First-principles data

When ordered Ag2ZnIn0.5Ga0.5 in #65 (+1.5% [001] uniaxial strain, lateral dimensions fixed) is calculated with PET-MAD-S 1.6 (machine-learned potential) (remark: without LO-TO splitting), the ω_max(Γ) is 165 cm⁻¹.
We ran DFT-LDA on Mg2AgGaTe4 in #121 (ε_[001] = +1.5%, uniaxial) and found that its average volume per atom is 30.8 Å³ per atom.
When Zn2Cu3Ge in R-3m (on the lattice of Mg2Cu3Ge) is calculated with SG4, the calculated band gap Eg is 0.00 eV.
We ran HISS on Nb2CrMn in #225 (ε_[001] = +2%, uniaxial) (remark: without LO-TO splitting) and found that its ω_max(Γ) is 295 cm⁻¹.
When Ag10PtAu in #69 (biaxial ε∥ = +3%, (100) plane) is calculated with r2SCAN+SOC, the DOS within ~0.4 eV of EF is 0.280 states/eV per atom.
We ran r²SCAN on MgNi2Al in #123 and found that its DOS within ~0.4 eV of EF is 0.486 states/eV per atom.
We ran DD-RSH-CAM on chalcopyrite AgAlSe2 in I-42d (+2% uniaxial strain along [100]) and found that its calculated band gap Eg is 2.81 eV. Experimentally, unstrained AgAlSe2 (chalcopyrite, I-42d) has a band gap of 2.55 eV.
We ran TM on GaB4P5 in #160 and found that its average volume per atom is 12.9 Å³ per atom.
When Mg3AgCu2 in #164 is calculated with r²SCAN, the ρ(300 K) is 4.2 micro-ohm cm.
We ran r²SCAN on Cd3Se2Te in P3m1 (-1.5% biaxial strain in the (0001) plane) (remark: without LO-TO splitting) and found that its ω_max(Γ) is 199 cm⁻¹.
When YZrTi2P2 in #107 is calculated with HSE12s, the average volume per atom is 17.5 Å³ per atom.
We ran GGA-PBEsol on LiCuIn2Te3Se in Cm and found that its bulk elastic modulus is 40 GPa.